Calculated properties

compound  space group  theory  remark  energy of mixing from AgZn5 and AgMg5 in the P-62m structure [meV/atom]
AgMg4Zn  Cmmm  GGA-PBEsol  doubtful: the cell and its end members may not have kept one structure  -26.46